crystal	symmetry	case	functional	remark	result
CoGeNiSi	P4mm	(110) face, d_slab = 8.9 Å	optB88-vdW	-	near-Fermi-level density of states (DOS, window half-width ≈ 0.2 eV) 0.587 states/eV per atom
S2SeZn3	Cm	Zn_i^{0}, in-plane biaxial strain of +1.2%, (11-20) orientation (pseudocubic {110}), 24-atom simulation cell, elemental phases as reference	DFT-LDA	doubtful: it includes the strain energy of another functional's geometry	defect formation enthalpy ΔHf 2.41 eV